First-principles data

## SrAgAu2Al [I-4m2]
r²SCAN results
real part of the relative permittivity at 633 nm: -17
ε2 at 633 nm: 14

## YbZnIn [P63/mmc]
r²SCAN results
real part of the relative permittivity at 633 nm: -6.4
ε2 at 633 nm: 15

## Sc4PS3 [Pm-3m, cubic]
r²SCAN results
real part of the relative permittivity at 633 nm: -1.2
ε2 at 633 nm: 2.0

## RuMg3Sc2 [P4/mmm, tetragonal]
r²SCAN results
real part of the relative permittivity at 633 nm: -13
ε2 at 633 nm: 21

## Sn2ZnAgSr [I-4m2, tetragonal]
r²SCAN results
real part of the relative permittivity at 633 nm: 3.1
ε2 at 633 nm: 17

## HfCoIr [Imma]
r²SCAN results
real part of the relative permittivity at 633 nm: 0.70
ε2 at 633 nm: 33

## IrCo2Hf3 [Cmmm, orthorhombic]
r²SCAN results
real part of the relative permittivity at 633 nm: 7.1
ε2 at 633 nm: 14

## LaAg3Sn2 [C2/m]
r²SCAN results
real part of the relative permittivity at 633 nm: 1.1
ε2 at 633 nm: 24

## ZnHf4C2Sb [P-6m2, hexagonal]
r²SCAN results
real part of the relative permittivity at 633 nm: -8.9
ε2 at 633 nm: 19

## Pd7HfAs2 [I4/mmm, tetragonal]
r²SCAN results
real part of the relative permittivity at 633 nm: 1.6
ε2 at 633 nm: 29

## ScYO2 [R-3m, rhombohedral]
r²SCAN results
real part of the relative permittivity at 633 nm: -3.1
ε2 at 633 nm: 6.7

## PbCdLi6 [R-3m, rhombohedral]
r²SCAN results
real part of the relative permittivity at 633 nm: -9.3
ε2 at 633 nm: 5.8

## Ta3As [I-4, tetragonal]
r²SCAN results
real part of the relative permittivity at 633 nm: 2.6
ε2 at 633 nm: 25

## Co2GeSi [P21]
r²SCAN results
real part of the relative permittivity at 633 nm: 14
ε2 at 633 nm: 21

## ReLa4Br5 [C2/m, monoclinic]
r2SCAN+rVV10 results
real part of the relative permittivity at 633 nm: 8.1
ε2 at 633 nm: 5.2

## AgPd5P2 [Immm, orthorhombic]
r²SCAN results
real part of the relative permittivity at 633 nm: -5.6
ε2 at 633 nm: 15